We ran r2SCAN on SrAu5 (space group P6/mmm, hexagonal) and found that its Drude plasma energy (mean over directions) is 6.264 eV, its Drude plasma energy (in the basal plane) is 5.093 eV, its Drude plasma energy (along c) is 8.115 eV, its resistivity times mean free path, ρλ (mean over directions) is 12.77 10⁻¹⁶ Ω m², its resistivity times mean free path, ρλ (in the basal plane) is 17.07 10⁻¹⁶ Ω m² and its resistivity times mean free path, ρλ (along c) is 8.491 10⁻¹⁶ Ω m². We ran r2SCAN on YPtNi (space group Imma, orthorhombic) and found that its Drude plasma energy (mean over directions) is 3.232 eV and its resistivity times mean free path, ρλ (mean over directions) is 19.77 10⁻¹⁶ Ω m². We ran PBEsol on GeSi2C2Sn (space group P3m1) (remark: doubtful) and found that its Drude plasma energy (mean over directions) is 3.362 eV, its Drude plasma energy (in the basal plane) is 3.737 eV and its Drude plasma energy (along c) is 2.443 eV. When Pd5Mg (space group P-62m, hexagonal) is calculated with PBEsol, the Drude plasma energy (mean over directions) is 3.916 eV, the Drude plasma energy (in the basal plane) is 4.045 eV, the Drude plasma energy (along c) is 3.645 eV, the resistivity times mean free path, ρλ (mean over directions) is 11.77 10⁻¹⁶ Ω m², the resistivity times mean free path, ρλ (in the basal plane) is 11.44 10⁻¹⁶ Ω m² and the resistivity times mean free path, ρλ (along c) is 12.50 10⁻¹⁶ Ω m². When AgAl5 (space group Pmmm, orthorhombic) is calculated with r2SCAN, the Drude plasma energy (mean over directions) is 9.464 eV and the resistivity times mean free path, ρλ (mean over directions) is 7.125 10⁻¹⁶ Ω m². We ran r2SCAN on CaZn2Ge2 (space group C2/m) (remark: doubtful) and found that its Drude plasma energy (mean over directions) is 1.698 eV. We ran PBEsol on Zr2AuZn (space group I4/mmm, tetragonal) (remark: doubtful) and found that its Drude plasma energy (mean over directions) is 6.026 eV and its Drude plasma energy (in the basal plane) is 6.473 eV. We ran r2SCAN on Cu3S2 (space group R32, rhombohedral) and found that its Drude plasma energy (mean over directions) is 2.718 eV, its Drude plasma energy (in the basal plane) is 2.901 eV, its Drude plasma energy (along c) is 2.309 eV, its resistivity times mean free path, ρλ (mean over directions) is 11.60 10⁻¹⁶ Ω m², its resistivity times mean free path, ρλ (in the basal plane) is 10.19 10⁻¹⁶ Ω m² and its resistivity times mean free path, ρλ (along c) is 16.04 10⁻¹⁶ Ω m². When Al3NPSb (space group P3m1) is calculated with r2SCAN, the Drude plasma energy (mean over directions) is 2.658 eV, the Drude plasma energy (in the basal plane) is 2.973 eV, the resistivity times mean free path, ρλ (mean over directions) is 41.05 10⁻¹⁶ Ω m², the resistivity times mean free path, ρλ (in the basal plane) is 34.83 10⁻¹⁶ Ω m² and the resistivity times mean free path, ρλ (along c) is 63.83 10⁻¹⁶ Ω m². We ran PBEsol on Ca3AgIn2 (space group P4/mmm, tetragonal) and found that its Drude plasma energy (mean over directions) is 5.732 eV, its Drude plasma energy (in the basal plane) is 5.833 eV, its Drude plasma energy (along c) is 5.525 eV, its resistivity times mean free path, ρλ (mean over directions) is 12.59 10⁻¹⁶ Ω m², its resistivity times mean free path, ρλ (in the basal plane) is 12.09 10⁻¹⁶ Ω m² and its resistivity times mean free path, ρλ (along c) is 13.71 10⁻¹⁶ Ω m². We ran PBEsol on Sc2TiN2 (space group R-3m, rhombohedral) (remark: doubtful) and found that its Drude plasma energy (mean over directions) is 2.403 eV and its Drude plasma energy (along c) is 1.495 eV. We ran r2SCAN on RuNiAgAl2 (space group I4mm) (+2.25% biaxial strain in the (001) plane) and found that its Drude plasma energy (mean over directions) is 4.864 eV, its Drude plasma energy (in the basal plane) is 5.103 eV, its Drude plasma energy (along c) is 4.348 eV, its resistivity times mean free path, ρλ (mean over directions) is 12.62 10⁻¹⁶ Ω m², its resistivity times mean free path, ρλ (in the basal plane) is 11.29 10⁻¹⁶ Ω m² and its resistivity times mean free path, ρλ (along c) is 16.51 10⁻¹⁶ Ω m². When CuAl5 (space group C2/m, monoclinic) is calculated with r2SCAN (remark: doubtful), the Drude plasma energy (mean over directions) is 9.717 eV. When La2In3Ge (space group Pmm2, orthorhombic) is calculated with r2SCAN, the Drude plasma energy (mean over directions) is 3.169 eV and the resistivity times mean free path, ρλ (mean over directions) is 24.96 10⁻¹⁶ Ω m². When Mg3ZnN (space group Pm-3m, cubic) is calculated with PBEsol, the Drude plasma energy (mean over directions) is 4.510 eV, the resistivity times mean free path, ρλ (mean over directions) is 16.32 10⁻¹⁶ Ω m², the Poisson's ratio (Hill average) is 0.217, the longitudinal speed of sound in a polycrystal is 6.619 km/s, the transverse speed of sound in a polycrystal is 3.978 km/s and the elastic Debye temperature is 527.0 K. When MgZr2Pd3 (space group P4/mmm, tetragonal) is calculated with PBEsol, the Drude plasma energy (mean over directions) is 5.116 eV, the Drude plasma energy (in the basal plane) is 5.523 eV, the Drude plasma energy (along c) is 4.187 eV, the resistivity times mean free path, ρλ (mean over directions) is 9.845 10⁻¹⁶ Ω m², the resistivity times mean free path, ρλ (in the basal plane) is 8.317 10⁻¹⁶ Ω m² and the resistivity times mean free path, ρλ (along c) is 15.56 10⁻¹⁶ Ω m².